First-principles data

With r²SCAN, we obtain for monoclinic PbHfSiO5 (C2/c) (biaxially strained by -0.75% in the (100) plane) a maximum distance from O to its first-shell neighbors of 1.984 Å and a perpendicular strain ε⊥ along the (100) normal of 0.321 %. Calculations on orthorhombic RuIrO4 (Pmn21) with r²SCAN yield a maximum distance from O to its first-shell neighbors of 1.999 Å.